Computed values

| Formula | Space group | System | Method | Remark | Result |
|---|---|---|---|---|---|
| amorphous SiO₂ film surface with an areal OH density of 4.1/nm² | - | reaction O-H* + SiHCl3 → O-SiCl3* + H2, 1.45 nm² cell | HSE06-D3(BJ)//r2SCAN+rVV10 | r2SCAN+rVV10 missed its lab check on barriers; one patch of a glass that a learned potential made; the slab has a lower form | activation barrier (from the adsorbed state) 1.34 eV; transition-state energy (relative to the separated reactants) 0.56 eV |
| a-In–Ga–Zn–O with cation ratio In:Ga:Zn = 4:2:3 | - | Zn atom (bonded to 4 O; 2.55 Å from the defect) at an O vacancy holding one H (charge -1; as H on metal; the missing O was bonded to 1 In, 1 Ga and 2 Zn; nearest metals In at 1.4 Å, In at 2.1 Å, In at 2.1 Å, Zn at 3.0 Å and Ga at 3.4 Å) | r2SCAN | such values missed their lab check; a learned potential made the glass; metals trap two of the electrons, and in HSE06 such forms are almost never as stable as charge +1 | quadrupole coupling C_Q of ⁶⁷Zn 45.7 MHz; field-gradient asymmetry η 0.36 |
| wurtzite GaN | - | substitutional Na on the Ga site, charge -2 | PBEsol | - | distance from Na to N (the 3 nearest N) 2.17 Å; stretching force constant between Na and N (the 3 nearest N) 5.1 eV/Å²; distance from Na to N (the 4th nearest N) 2.20 Å; stretching force constant between Na and N (the 4th nearest N) 4.4 eV/Å² |
| aqueous cleavage of the Si-N bond of SiF3-NHSiH3 (a cluster model of silicon nitride) by water (helped by acetic acid) | - | 3 further explicit waters, etchant at 1 mol/L, associative path | ωB97M-V/SMD//B3LYP-D4 | this method missed its lab check | electronic energy of the product complex relative to the separated reactants -117.1 kJ/mol |
| bixbyite In₂O₃ | Ia3̄, No. 206 | oxygen monovacancy (V_O), charge +2, no free-carrier scattering, 1e20 defects/cm³ | r2SCAN + T-matrix and Boltzmann transport | this method missed its lab check on dopants that give free carriers; the defect's scattering is probably a little low; the change in the bonds probably reaches beyond the atoms calculated; a lower structure may have been missed; this charge state may not be the stable one | lattice thermal conductivity at 300 K (free paths limited by boundaries to 20 nm) 3.42 W/(m K); lattice thermal conductivity at 300 K (free paths limited by boundaries to 100 nm) 5.52 W/(m K); lattice thermal conductivity at 300 K (free paths limited by boundaries to 1000 nm) 9.20 W/(m K) |
| C | Fd3̄m, No. 227 | 30° Shockley partial dislocation, Burgers vector 1/6⟨112⟩, line along ⟨110⟩, glide plane (111), core structure: glide set, with its core atoms paired along the line, dipole array with cores 11 Å apart | dielectric-dependent r2SCAN hybrid on r2SCAN geometries | the same calculation in HSE06 missed its lab check | highest filled level above the bulk valence band (with a bulk gap of 5.59 eV) 0.07 eV; lowest empty level above the bulk valence band (with a bulk gap of 5.59 eV) 5.40 eV |
| gaseous AlMe3(NH3)⁺ | - | doublet, cation of: amminetrimethylaluminium | ωB97X-D3(BJ) | - | zero-point energy 3.921 eV |
| amorphous InGaZnO4 (cooled at 3 K/ps) | - | Ga atom (bonded to 5 O; 3.67 Å from the defect) at an O vacancy (charge 0; the missing O was bonded to 1 In, 1 Ga and 1 Zn; nearest metals Ga at 1.5 Å, Zn at 1.8 Å, In at 1.8 Å, In at 3.4 Å and Zn at 3.4 Å) | LAK on r2SCAN geometries | such values missed their lab check; a learned potential made the glass | quadrupole coupling C_Q of ⁷¹Ga -12.6 MHz |
| monoclinic (P21/c) ZrO2 with Lu on 6.25% of the cation sites and compensating vacancies on 1.56% of the O sites | - | stress-free, one quasi-random Zr30Lu2O63 cell | r2SCAN+rVV10 | - | effective coordination number of Lu 6.3; mean bond length of Lu 2.205 Å; effective coordination number of Zr 6.6; mean bond length of Zr 2.140 Å; effective coordination number of O 3.4; mean bond length of O 2.144 Å |
| isolated system of one neutral cesium atom and one neutral platinum atom | - | lowest electronic state found, relative to the separate atoms | scalar-relativistic Hartree-Fock | not checked against measurements | interaction energy (0.4 Å apart) 9007.5 eV; interaction energy (0.45 Å apart) 6294.3 eV; interaction energy (0.5 Å apart) 4557.7 eV; interaction energy (0.6 Å apart) 2552.0 eV; interaction energy (0.7 Å apart) 1481.7 eV; interaction energy (0.8 Å apart) 894.2 eV |
| monoclinic ZrO₂ of space group P21/c doped with La (6.25% of cation sites) and Gd (6.25% of cation sites), compensated by vacancies on 3.12% of O sites | - | stress-free, one quasi-random Zr28La2Gd2O62 cell | LDA | not checked against measurements | mean optical permittivity 5.18 |
| a single Cu adatom on Cu(100) under 1.5% of biaxial compression | - | - | transition-state theory on r2SCAN+rVV10 | not checked against measurements; the prefactor is assumed, and may be tenfold off | rate per path of exchange with a surface atom (25 °C) 3e-06 s⁻¹; rate per path of exchange with a surface atom (100 °C) 0.013 s⁻¹; rate per path of exchange with a surface atom (250 °C) 180 s⁻¹; rate per path of exchange with a surface atom (400 °C) 35000 s⁻¹ |
| amorphous In-Ga oxide (In:Ga = 1:5) | - | O atom (bonded to 2 Ga; to 3 Ga without the defect; 1.61 Å from the defect) at interstitial H (charge -1; as a hydroxyl; nearest metals Ga at 2.4 Å, Ga at 2.4 Å, In at 2.5 Å, In at 2.6 Å and Ga at 3.0 Å) | r2SCAN | not checked against measurements; a learned potential made the glass; metals trap two of the electrons, and in HSE06 such forms are almost never as stable as charge +1; without the cell's charged background, about 0.2 eV higher per unit of positive charge; with the core hole its sign may differ | initial-state O 1s binding-energy shift (relative to its element's mean in the defect-free film) -0.43 eV; initial-state O 1s binding-energy shift (relative to the same atom without the defect) -1.18 eV |
| gas-phase abstraction Ru(cymene)(chd) + H → Ru(cyclo[C(CH(CH3)2)CHCHC(CH2)CHCH])(chd) + H2 | - | chd: 1,3-cyclohexadiene, cymene: p-cymene | PBE0-D3(BJ)//ωB97X-D3(BJ) | the same calculation in ωB97M-V missed its lab check on activation energies | activation enthalpy at 298 K (from separated reactants, doublet path) 9.8 kJ/mol |
| Si–Si bond breaking by HF attack on Si(SiH₃)₂(OH)-SiH₃ in water (cluster model for Si) | - | 2 further explicit waters, etchant at 1 mol/L, associative path | ωB97M-V/SMD//B3LYP-D4 | this method missed its lab check | gas-phase electronic part of the Gibbs energy barrier at 25 °C 72.1 kJ/mol; continuum solvation part of the Gibbs energy barrier at 25 °C -21.4 kJ/mol; zero-point part of the Gibbs energy barrier at 25 °C 4.1 kJ/mol; thermal enthalpy part of the Gibbs energy barrier at 25 °C -2.2 kJ/mol; entropic (-TΔS) part of the Gibbs energy barrier at 25 °C 53.4 kJ/mol |
| TiN(111), with a full layer of O in the places of the next N, and H on one O in three | - | surface O atom (bonded to 3 Ti, and to Al of the adsorbate; level with the adsorbate-free surface's top heavy atom) beside intact adsorbed AlEt3, coverage 1.08 per nm² | RPBE ΔSCF on r2SCAN+rVV10 geometries | its lab check passed, but had no case like this; an idealized termination | core-level O 1s binding energy (from the Fermi level, calibrated to one measured line) 530.73 eV |